Simulation summary

crystal & case & functional & remark & result \\
\hline
surface reaction CH$_{3}$C(C)CHC_ads → CH$_{2}$C(C)CHC_ads + H_ads on single-crystal Ru(0001) & - & optB88-vdW//rev-vdW-DF2 & not checked against measurements & Δ$_{r}$E for separately adsorbed species 0.01 eV \\
the reaction IrO(MeCp)* → IrO* + (MeCp)* on Ir(211) & - & RPBE//rev-vdW-DF2 & this method puts whole depositions too far uphill & Δ$_{r}$E for separately adsorbed species -1.24 eV \\
AlH$_{2}$(CH$_{3}$)(ads) → AlH(CH$_{3}$)(ads) + H(ads) on IrAl(110) with mixed Al/Ir termination & - & RPBE//rev-vdW-DF2 & this method puts whole depositions too far uphill; a bond is so stretched that an adsorbate may be little more than its pieces & Δ$_{r}$E for separately adsorbed species -0.21 eV \\
bare Mo(110) & reaction Hf(NMe2)4 → C8H23HfN4* + H* (by C-H scission; Hf(NMe2)4 = tetrakis(dimethylamido)hafnium) at a full inhibitor layer of acetylacetone (enol) (bound by Hacac → C5H7O2* + ½ H2; 3.3 per nm²), less one molecule per cell,, 1.54 nm² cell & optB88-vdW//r2SCAN+rVV10 & not checked against measurements & ΔE$_{r}$ for forming the adsorbed products from the non-interacting reactants -0.72 eV \\
methylated amorphous SiO$_{2}$ with 2.8 Si-CH$_{3}$/nm² and 1.4 OH/nm² (model of SiOCH) & reaction benzotriazole → C6H4N3* + H* (by N-H scission, opening one of the surface's Si-O bonds), 1.45 nm² supercell & HSE06-D3(BJ)//r2SCAN+rVV10 & not checked against measurements; one patch of a glass that a learned potential made; the slab may have a lower form & ΔE$_{r}$ for forming the adsorbed products from the non-interacting reactants 0.73 eV \\
TiN (100), bare & reaction MoCl5 → MoCl4* + Cl* at a full inhibitor layer of 1-hexyne (bound by BuCCH → C6H9* + ½ H2; 5.6 per nm²), 1.78 nm² supercell & r2SCAN+rVV10 & not checked against measurements; the inhibitors move aside, over an unknown barrier & ΔE$_{r}$ for forming the adsorbed products from the non-interacting reactants -3.24 eV \\
clean Si(001)-2×1 & reaction Sb (second layer) + Si (top layer) → Sb (top layer) + Si (second layer) (direct exchange between the top two layers; the two bonded atoms swap places directly, with no adatom or vacancy to help), 2.36 nm² cell & HSE06-D3(BJ)//r2SCAN+rVV10 & not checked against measurements; a bare dimer is flat rather than buckled in some state; its electronic state is in doubt & reaction energy (negative = exothermic) -1.15 eV \\
otherwise H-covered Si(001)-2×1 & reaction SnH3* + H* → SnH2* + H2(g) (elimination from an adsorbed fragment; the group's H leaves with the other site's H) at the two atoms of one dimer (Ge-SnH3 and Ge-H), 2.36 nm² cell & HSE06-D3(BJ)//r2SCAN+rVV10 with a CCSD(T) cluster correction & not checked against measurements; the path's product lies well above the lowest & energy of reaction including desorption of the gaseous product 1.86 eV; reaction energy (to the adsorbed products, before desorption) 1.76 eV; energy required to desorb the gaseous product 0.10 eV \\
the reaction BBB* → B2* + B* on Al-terminated θ-CuAl2(001) & - & RPBE//rev-vdW-DF2 & not checked against measurements & Δ$_{r}$E for separately adsorbed species 0.03 eV \\
(2×1)-reconstructed Si(100) carrying one Cl on every dimer atom & etch step (*Ge)SiCl3 + Cl(g) → *Ge• + SiCl4(g) (Cl• breaking the last Si-Ge back bond, from the Si side; once the site has reacted with 2 Cl2; Ge in place of three of the site's Si neighbours), 1.18 nm² surface cell & HSE06-D3(BJ)//r2SCAN+rVV10 & not checked against measurements; includes the strain of a crowded layer; other bonds change too; without the halogen atom's spin-orbit coupling & overall reaction energy, separated reactants to separated products -4.11 eV; reaction energy from the separated reactants to the adsorbed products, before desorption -4.52 eV \\
amorphous Si$_{3}$N$_{4}$ slab terminated by F (4.3 per nm²) and NH (4.3 per nm²) & reaction Hf(NMe2)4 → Hf(NMe2)3* + NMe2* (opening one of the surface's Si-N bonds; Hf(NMe2)4 = tetrakis(dimethylamido)hafnium), 1.16 nm² supercell & rev-vdW-DF2//r2SCAN+rVV10 & not checked against measurements; its edge-sharing tetrahedra may be unusually reactive; one patch of a glass that a learned potential made; the slab has a lower form & ΔE$_{r}$ for forming the adsorbed products from the non-interacting reactants -1.23 eV \\
the reaction BH2F* → BHF* + H* on Rh(111) & - & RPBE//rev-vdW-DF2 & not checked against measurements & Δ$_{r}$E for separately adsorbed species -0.78 eV \\